Computed values

According to TASK, an N vacancy near the interface of a SiO2 layer on top of Si3N4 (at a depth of 1.1 Å in amorphous SiO2 from interface 1) (remark: one site in one model; shallow levels aren't counted; the defect moves or rebonds away from this site; probably a metastable form) has an energetically favored charge state with the Fermi level at the top of the valence band of amorphous Si3N4 of 1 e and a thermodynamically stable charge state for E_F at the a-Si3N4 CBM of -1 e.